Computed values

Crystal, Symmetry, System, Method, Remark, Result
w-aluminium nitride, -, "Ge–Ge complex (Ge(Al)–Ge(Al)), charge -1, spin 1/2, about Cs symmetry, nucleus: Al with 4 N at 1.87 to 1.89 Å, 3.24 Å from the atom with the most spin, mean of 2 alike", HSE, this charge is never the stable one, ²⁷Al quadrupolar coupling constant 1.67 MHz; η 0.79; integrated spin magnetization in the atom's Voronoi volume 0.012 electrons; Ns↑ − Ns↓ in the atom's PAW sphere 0.001 electrons; p-projected spin magnetization within the atom's PAW sphere 0.003 electrons; integrated d spin density inside the atomic PAW sphere 0.002 electrons
corundum (aluminium oxide), -, "Na-on-Al substitution (Na(Al)), charge +1, spin 3/2, about C3 symmetry, nucleus: Al with 6 O at 1.81 to 2.03 Å, 1.88 Å from the atom with the most spin, mean of 3 alike", r2SCAN on HSE06 geometries, the ground state is unsure, ²⁷Al quadrupolar coupling constant -5.21 MHz; integrated spin magnetization in the atom's Voronoi volume -0.006 electrons
rutile stannic oxide, P42/mnm, "Al–Al complex (Al(Sn)–Al(Sn)), charge -1, spin 1/2, about Cs symmetry, nucleus: Al with 6 O at 1.87 to 2.16 Å, part of the defect, 2.16 Å from the atom with the most spin", HSE, -, ²⁷Al quadrupolar coupling constant -3.92 MHz; η 0.70; integrated spin magnetization in the atom's Voronoi volume -0.007 electrons; Ns↑ − Ns↓ in the atom's PAW sphere -0.001 electrons; p-projected spin magnetization within the atom's PAW sphere -0.003 electrons; integrated d spin density inside the atomic PAW sphere -0.001 electrons
hexagonal germanium oxide, -, "Al-on-Ge substitution (Al(Ge)), charge 0, spin 1/2, about C1 symmetry, nucleus: Al with 4 O at 1.70 to 1.87 Å, part of the defect, 1.87 Å from the atom with the most spin", r2SCAN on HSE06 geometries, "HSE06, which gave the structure, may spread the hole too far", ²⁷Al quadrupolar coupling constant 14.0 MHz; integrated spin magnetization in the atom's Voronoi volume -0.013 electrons
C, Fd-3m, "Al on C's site next to a vacancy of C, charge -2, spin 1/2, about C2h symmetry, nucleus: Al with 6 C at 2.00 to 2.02 Å, part of the defect, 2.02 Å from the atom with the most spin", r2SCAN on HSE06 geometries, -, ²⁷Al quadrupolar coupling constant -3.11 MHz; integrated spin magnetization in the atom's Voronoi volume 0.024 electrons